interstitial H near the Ge(001)/HfO<sub>2</sub> interface (0.2 Å into the amorphous HfO2 from interface 1, the upper (001) face of Ge against HfO2, bonded to 1 O at charge +1, bonded to 1 O at charge -1) was studied in HISS (remark: one site in one model; includes a wider rearrangement of the stack; the H stays a proton, with its electrons on the stack's own atoms; its depth differs with its charge; the same calculation in HSE06 missed its lab check), where its effective correlation energy U for defect charge q = 0 equals -0.53 eV. Within HISS, the N_O defect in a-In-Zn-O (In/Zn = 5/1) (mean across sites) (remark: a learned potential made the glass; not checked against measurements, and a related check on crystals missed; a single hole may be bound too weakly) is found to have an effective U parameter (correlation energy) of 0.15 eV. In_Hf near the a-HfO<sub>2</sub>/a-InGaZnO<sub>4</sub> interface (at a depth of 5.7 Å in amorphous HfO<sub>2</sub> from interface 1, 7-fold coordinated by O) was studied in HISS (remark: one site in one model; involves a charge at which the stack's own anions bond to each other; not converged with the cell's size; the same calculation in HSE06 missed its lab check), where its effective correlation energy U for defect charge q = 0 equals -1.40 eV. Within TASK, interstitial H near the Si(111)/SiO<sub>2</sub> interface (on the a-SiO<sub>2</sub> side, 3.4 Å from interface 1, bonds: 1 O at charge +1, 1 Si at charge -1) (remark: one site in one model; includes a wider rearrangement of the stack; its rebonding leaves an atom further out short of a bond; the H stays a proton, with its electrons on the stack's own atoms; the same calculation in HSE06 missed its lab check) is found to have an effective correlation energy U for defect charge q = 0 of -1.64 eV. Sn_Ga near the a-Al<sub>2</sub>O<sub>3</sub>/a-InGa<sub>3</sub>Zn<sub>2</sub>O<sub>8</sub> interface (at a depth of 0.7 Å in amorphous InGa<sub>3</sub>Zn<sub>2</sub>O<sub>8</sub> from interface 1, 4-fold coordinated by O) was studied in r2SCAN (remark: one site in one model; includes a wider rearrangement of the stack; not converged with the cell's size; the same calculation in HSE06 missed its lab check), where its effective correlation energy U for defect charge q = 0 equals -0.90 eV. Within r2SCAN, carbon interstitial near the heterointerface of an amorphous Al<sub>2</sub>O<sub>3</sub> film on amorphous InGaZn<sub>4</sub>O<sub>7</sub> (a-InGaZn<sub>4</sub>O<sub>7</sub>, 1.8 Å from interface 1, bonding 3 O (charge +4) / 1 O + 2 Zn (charge 0)) (remark: one site in one model; a lower electronic state wasn't relaxed; not converged with the cell's size; its depth differs with its charge; the same calculation in HSE06 missed its lab check) is found to have an effective correlation energy U for defect charge q = +1 of -0.93 eV. interstitial H near the Si(111)/Si<sub>3</sub>N<sub>4</sub> interface (0.9 Å inside a-Si<sub>3</sub>N<sub>4</sub> from interface 1, N coordination number 1 (q = +1) and 1 (q = -1)) was studied in HISS (remark: one site in one model; the H stays a proton, with its electrons on the stack's own atoms; the same calculation in HSE06 missed its lab check), where its effective correlation energy U for defect charge q = 0 equals -0.91 eV. an interstitial O atom near the interface of Al<sub>2</sub>O<sub>3</sub> with GaN(0001) (2.2 Å into the GaN from interface 1, the Ga face, (0001), of GaN against Al2O3, bonded to 4 Ga at charge +2, bonded to 3 Ga at charge -2) was studied in r2SCAN (remark: one site in one model; includes a wider rearrangement of the stack; the defect moves or rebonds away from this site; its depth differs with its charge; the same calculation in HSE06 missed its lab check), where its effective correlation energy U for defect charge q = +1 equals 0.93 eV and its effective correlation energy U for defect charge q = 0 equals 1.18 eV. N_O near the a-HfO<sub>2</sub>/a-InGa<sub>3</sub>Zn<sub>2</sub>O<sub>8</sub> interface (at a depth of 1.1 Å in amorphous HfO<sub>2</sub> from interface 1, 3-fold coordinated by Hf) was studied in TASK (remark: one site in one model; includes a wider rearrangement of the stack; not converged with the cell's size; the same calculation in HSE06 missed its lab check), where its effective correlation energy U for defect charge q = +4 equals 0.29 eV, its effective correlation energy U for defect charge q = +3 equals 0.27 eV, its effective correlation energy U for defect charge q = +2 equals -0.73 eV, its effective correlation energy U for defect charge q = +1 equals 0.42 eV and its effective correlation energy U for defect charge q = 0 equals -0.49 eV. N_O near the a-SiO<sub>2</sub>/a-InGaZnO<sub>4</sub> interface (mixed Ga/In/Zn coordination (1/1/1), 6.5 Å inside a-InGaZnO<sub>4</sub> from interface 1) was studied in HISS (remark: one site in one model; includes a wider rearrangement of the stack; its depth differs with its charge; the same calculation in HSE06 missed its lab check), where its effective correlation energy U for defect charge q = +1 equals -0.72 eV and its effective correlation energy U for defect charge q = 0 equals 0.08 eV. an As vacancy near the heterointerface of In<sub>0.5</sub>Al<sub>0.5</sub>As grown pseudomorphically on In<sub>0.5</sub>Ga<sub>0.5</sub>As(001) (8.1 Å into In<sub>0.5</sub>Al<sub>0.5</sub>As from interface 2, local environment 2 Al + 2 In) was studied in TASK (remark: one site in one model; the same calculation in HSE06 missed its lab check), where its effective correlation energy U for defect charge q = 0 equals -0.25 eV. Within r2SCAN, N on O's site near the interface of amorphous Al2O3 on amorphous In3GaZn2O8 (6.9 Å into the amorphous In3GaZn2O8 from interface 1, at a site bonded to 1 Ga + 1 In + 2 Zn) (remark: one site in one model; includes a wider rearrangement of the stack; not converged with the cell's size; the same calculation in HSE06 missed its lab check) is found to have an effective correlation energy U for defect charge q = +2 of 0.10 eV, an effective correlation energy U for defect charge q = +1 of -0.20 eV and an effective correlation energy U for defect charge q = 0 of -0.49 eV. Within HSE06, interstitial oxygen close to the interface of a HfO<sub>2</sub>/SiO<sub>2</sub> bilayer on (001)-oriented Si<sub>0.5</sub>Ge<sub>0.5</sub> biaxially strained to the Si lattice constant (interface 1 (upper Si<sub>0.5</sub>Ge<sub>0.5</sub>(001) against SiO<sub>2</sub>) + 0.8 Å into a-SiO<sub>2</sub>, 2 Si bonds at charge 0, 2 Si bonds at charge -2) (remark: one site in one model; includes a wider rearrangement of the stack; its rebonding leaves an atom further out short of a bond; not converged with the cell's size; its depth differs with its charge; this method missed its lab check) is found to have an effective correlation energy U for defect charge q = -1 of 0.19 eV. a Ga vacancy near the interface of a HfO<sub>2</sub> layer on a GaN(0001) substrate (GaN (0001) Ga-face against HfO<sub>2</sub>, interface 1, 6.1 Å into GaN, site bonded to 4 N) was studied in r2SCAN (remark: one site in one model; the same calculation in HSE06 missed its lab check), where its effective correlation energy U for defect charge q = -1 equals 0.36 eV. oxygen interstitial defect in amorphous In-Ga-Zn oxide of metal composition In:Ga:Zn = 1:2:1 (where the defect of charge 0 is a peroxide species, first O coordinated to Ga at 1.87 Å and Zn at 2.22 Å, second to Zn at 1.96 Å and In at 2.15 Å) was studied in r2SCAN (remark: a learned potential made the glass; not checked against measurements, and a related check on crystals missed; a single hole may be bound too weakly; one site in one model; includes a lasting rearrangement of the glass), where its effective U parameter (correlation energy) equals -0.39 eV. Within TASK, C_Hf near the a-HfO<sub>2</sub>/a-SiO<sub>2</sub> interface (at a depth of 0.1 Å in amorphous SiO<sub>2</sub> from interface 2, 7-fold coordinated by O) (remark: one site in one model; includes a wider rearrangement of the stack; not converged with the cell's size; the same calculation in HSE06 missed its lab check) is found to have an effective correlation energy U for defect charge q = 0 of 4.43 eV, an effective correlation energy U for defect charge q = -1 of -2.25 eV, an effective correlation energy U for defect charge q = -2 of 2.79 eV and an effective correlation energy U for defect charge q = -3 of -1.17 eV. Within HISS, a-In-Zn-O (In:Zn = 1:1) containing an O_i defect (at a site where it rests at charge 0 as a peroxide ion, with O bonded to Zn at 1.99 Å, Zn at 2.16 Å, In at 2.21 Å, and O bonded to Zn at 2.12 Å, Zn at 2.19 Å, In at 2.30 Å) (remark: a learned potential made the glass; not checked against measurements, and a related check on crystals missed; a single hole may be bound too weakly; one site in one model; includes a lasting rearrangement of the glass) is found to have an effective U parameter (correlation energy) of -0.72 eV. HfSiO<sub>4</sub>/Si(001) interface with a nearby oxygen vacancy (defect 4.0 Å deep in amorphous HfSiO<sub>4</sub> from its interface (no. 1) with the top surface of (001)-oriented Si, at a site with bonds to 2 Hf and 1 Si) was studied in TASK (remark: one site in one model; includes a wider rearrangement of the stack; a nearby site is lower; a lower state of another sort isn't counted; the defect moves or rebonds away from this site; not converged with the cell's size; a lower structure may be missing; the same calculation in HSE06 missed its lab check), where its effective correlation energy U for defect charge q = +1 equals 1.04 eV. vacant Ga site near the interface of pseudomorphic Al<sub>0.25</sub>Ga<sub>0.75</sub>N on GaN(0001) (1.6 Å into GaN from interface 2, N-polarity (000-1) face of GaN touching Al<sub>0.25</sub>Ga<sub>0.75</sub>N, 4 bonds to N) was studied in TASK (remark: one site in one model; a broken-symmetry spin state; the same calculation in HSE06 missed its lab check), where its effective correlation energy U for defect charge q = 0 equals 0.81 eV. Within TASK, V_Ga near the Al<sub>2</sub>O<sub>3</sub>/In<sub>0.5</sub>Ga<sub>0.5</sub>As(001) interface with As termination (site 8.3 Å inside In<sub>0.5</sub>Ga<sub>0.5</sub>As from interface 1, where the upper (001) face of In<sub>0.5</sub>Ga<sub>0.5</sub>As, terminated by As, meets Al<sub>2</sub>O<sub>3</sub>, with 4 As nearest neighbours) (remark: one site in one model; not converged with the cell's size; a broken-symmetry spin state; the same calculation in HSE06 missed its lab check) is found to have an effective correlation energy U for defect charge q = -2 of 0.36 eV. a near-interface Si_C defect in Al<sub>2</sub>O<sub>3</sub>/4H-SiC(0001) (4H-SiC (000-1) (C face) against Al<sub>2</sub>O<sub>3</sub>, interface 2, 0.5 Å deep on the 4H-SiC side, O_1Si_3 site) was studied in TASK (remark: one site in one model; involves a charge that breaks a bond of the interface's own; not converged with the cell's size; the same calculation in HSE06 missed its lab check), where its effective correlation energy U for defect charge q = 0 equals 0.64 eV and its effective correlation energy U for defect charge q = -1 equals 0.02 eV. interstitial H near the interface of Si3N4 on the polar faces of GaN (2.3 Å into the GaN from interface 1, the Ga face, (0001), of GaN against Si3N4, bonded to 1 N at charge +1, bonded to 2 Ga at charge -1) was studied in TASK (remark: one site in one model; the same calculation in HSE06 missed its lab check), where its effective correlation energy U for defect charge q = 0 equals -2.09 eV. Within HSE06, a Si vacancy near the interface of SiO2 on 4H-SiC(1-100) (1.0 Å into the 4H-SiC from interface 1, at a site bonded to 3 C + 1 O) (remark: one site in one model; includes a wider rearrangement of the stack; its rebonding leaves an atom further out short of a bond; not converged with the cell's size; this method missed its lab check) is found to have an effective correlation energy U for defect charge q = -3 of -0.29 eV. a molybdenum vacancy close to the a-HfO<sub>2</sub>/ML-MoS<sub>2</sub> interface (3.0 Å into monolayer MoS<sub>2</sub> from interface 1, site bonded to 6 S) was studied in HISS (remark: one site in one model; the carrier is trapped on other atoms nearby; not converged with the cell's size; the same calculation in HSE06 missed its lab check), where its effective correlation energy U for defect charge q = -2 equals 0.64 eV.